First-principles data

## ZnFe₄Zr₅ [P4/mmm, No. 123]
r2SCAN meta-GGA results
average interband ε₂ between 800 and 2500 nm: 42

## Ga₃Ni₁₂Mo [P4/mmm, No. 123]
r2SCAN meta-GGA results
spontaneous magnetization: 0.080 T
degree of spin polarisation at the Fermi energy: -48 %

## Au₅Li₃ [Cmmm, No. 65]
r2SCAN meta-GGA results
5d orbital population per Au atom (occupied states): 9.8
centre of gravity of the occupied Au 5d states with respect to the Fermi energy: -4.43 eV

## TiMn₃La₄O₁₂ [P-1, No. 2]
HSE06 hybrid DFT results
computed band gap: 1.39 eV

## Cu₅Ge₄ [C2, No. 5]
r2SCAN meta-GGA results
ħω_p: 5.33 eV
v_F,rms: 6.76 ×10⁵ m/s
product of resistivity and mean free path: 12.7 ×10⁻¹⁶ Ω m²
minimum unscreened plasma frequency: 4.73 eV
largest intraband plasma frequency: 5.74 eV
ρλ along the most favorable axis: 11.4 ×10⁻¹⁶ Ω m²

## Nb₃SiS₆ [P6₃22, No. 182]
r2SCAN meta-GGA results
average interband ε₂ between 800 and 2500 nm: 3.3

## SnCaLi₂F₈ [I-4, No. 82]
HSE06 hybrid DFT results
computed min. direct gap: 7.42 eV
computed SOC-corrected band gap: 7.24 eV
computed minimum direct band gap with spin-orbit coupling: 7.41 eV

## CrLiK₂Se₄ [Fddd, No. 70]
r2SCAN+rVV10 results
E_form: -1.02 eV/atom